Computed values

Crystal & Symmetry & Functional & Remark & Energy of mixing from ScBiO3 and AlBiO3 in the C2/m structure [meV/atom] \\
\hline
ScAlBi2O6 & Cm & MACE-MPA-0 (machine-learned potential) & doubtful: the cell and its end members may not have kept one structure & 10.43 \\